{"formula": "ordered GaAs0.75Sb0.25", "sg": "P-4m2, no. 115", "xc": "DFT-LDA", "remark": "doubtful: it includes the strain energy of another functional's geometry", "formation enthalpy [eV per atom]": -0.2}
{"formula": "RbPbSbCl6", "sg": "P312, no. 149", "case": "at 1 GPa", "xc": "GGA-PBEsol", "V/N [Å³ per atom]": 32}
{"formula": "calcium silver copper silicide (CaAgCuSi2)", "sg": "I-4m2, no. 119", "xc": "AM05", "K0 [GPa]": 96}
{"formula": "In2SbGaAlAs5", "sg": "Cm, no. 8", "case": "+3% uniaxial strain along [001]", "xc": "r²SCAN", "V/N [Å³ per atom]": 27}
{"formula": "Ga4AlN4P", "sg": "R3m", "xc": "HSE", "formation enthalpy [eV per atom]": -0.5}
{"formula": "cesium yttrium lutetium fluoride (CsYLuF7)", "sg": "Amm2, no. 38", "xc": "r²SCAN", "formation enthalpy [eV per atom]": -4.2}
{"formula": "InAl2Ga2PAs4", "sg": "Cm", "xc": "optPBE-vdW", "remark": "doubtful: it includes the strain energy of another functional's geometry", "formation enthalpy [eV per atom]": -0.4}
{"formula": "LuHfGe4", "sg": "Pm", "xc": "GGA-PBEsol", "remark": "doubtful: it relaxed to a cell whose proportions differ from the given one's by over 8%", "formation enthalpy [eV per atom]": -0.6}
{"formula": "strontium magnesium nitride (Sr3MgN)", "sg": "Pm-3m, no. 221", "xc": "r2SCAN+D3(BJ)", "V/N [Å³ per atom]": 30}
{"formula": "Ga2SSe2", "sg": "I41md, no. 109", "xc": "N12", "one-third of the trace of the high-frequency dielectric tensor": 5.375, "static refractive index n(0) averaged over directions": 2.318, "ne − no": -0.056}
{"formula": "molybdenum boride (MoB3)", "sg": "R-3m, no. 166", "case": "+0.8% biaxial strain in the (0001) plane", "xc": "PBEsol+DMFT", "largest persistent d-electron local moment in the paramagnet [μ_B]": 0.035, "largest instantaneous d-electron local moment [μ_B]": 1.714, "mass enhancement factor": 1.045}
{"formula": "scandium hafnium telluride (Sc2HfTe4)", "sg": "Cmmm, no. 65", "xc": "GGA-PBEsol", "DOS within ~0.2 eV of EF [states/eV per atom]": 0.569, "Voigt–Reuss–Hill shear modulus [GPa]": 34.11, "modulus of elasticity (Hill average) [GPa]": 84.46, "νH": 0.238, "polycrystalline longitudinal elastic wave velocity vl [km/s]": 3.785, "aggregate shear-wave velocity VS [km/s]": 2.220}